We ran r²SCAN on the (112) surface of CaLa2S4 (space group I-42d) and found that its surface energy is 0.70 J/m2.

When the O₃ReTl (100) surface (space group C2/c, #15) is calculated with r²SCAN, the surface energy is 0.06 J/m2.